Computed values

Crystal, Space group, Functional, Result
rhombohedral Mg-Pd-Zn-Ga compound MgPd2Zn2Ga2, "R-3m, rhombohedral", DFT (r2SCAN), unscreened plasma energy of free electrons 7.13 eV; least unscreened plasma energy over polarisations 4.30 eV; lowest plasmon 14.25 eV; plasmonic quality −ε1/ε2 at 633 nm 0.30; sunlight absorbed by an opaque piece 30 %; daylight through a 10 nm film 22 %
Hf3Ge2P, Immm, DFT (r2SCAN), unscreened plasma energy of free electrons 4.37 eV; least unscreened plasma energy over polarisations 3.97 eV; lowest plasmon 18.77 eV; sunlight absorbed by an opaque piece 50 %; daylight through a 10 nm film 24 %; width of hyperbolic range 0.00 eV
BaPrMn2O6, P4/mmm, r2SCAN+U, unscreened plasma energy of free electrons 3.53 eV; lowest plasmon 20.29 eV; sunlight absorbed by an opaque piece 69 %; daylight through a 10 nm film 78 %; width of hyperbolic range 0.00 eV; mean interband ε2 from 800 to 2500 nm 2.9
rhombohedral Fe-Ir-Al compound FeIr2Al4, "R-3m, rhombohedral", DFT (r2SCAN), unscreened plasma energy of free electrons 4.63 eV; least unscreened plasma energy over polarisations 2.33 eV; lowest plasmon 20.24 eV; plasmonic quality −ε1/ε2 at 633 nm 0.42; sunlight absorbed by an opaque piece 40 %; daylight through a 10 nm film 31 %
Mg2IrGe2, P4/mbm, DFT (r2SCAN), unscreened plasma energy of free electrons 3.81 eV; least unscreened plasma energy over polarisations 3.24 eV; lowest plasmon 1.09 eV; interband onset 0.78 eV; width of clear window above plasmon 0.00 eV; sunlight absorbed by an opaque piece 55 %
tetragonal manganese cobalt gallium carbide Mn2CoGaC, "P4/mmm, tetragonal", DFT (r2SCAN), unscreened plasma energy of free electrons 4.01 eV; least unscreened plasma energy over polarisations 3.69 eV; lowest plasmon 16.50 eV; plasmonic quality −ε1/ε2 at 633 nm 0.00; sunlight absorbed by an opaque piece 48 %; daylight through a 10 nm film 41 %
hexagonal N2PSnTi4, "P-6m2, hexagonal", DFT (r2SCAN), unscreened plasma energy of free electrons 3.86 eV; least unscreened plasma energy over polarisations 2.32 eV; lowest plasmon 16.64 eV; plasmonic quality −ε1/ε2 at 633 nm 0.08; sunlight absorbed by an opaque piece 43 %; daylight through a 10 nm film 24 %
Ca2Zn4GaSi3, P-4m2, DFT (r2SCAN), unscreened plasma energy of free electrons 4.59 eV; least unscreened plasma energy over polarisations 1.68 eV; lowest plasmon 14.07 eV; sunlight absorbed by an opaque piece 46 %; daylight through a 10 nm film 21 %; width of hyperbolic range 0.36 eV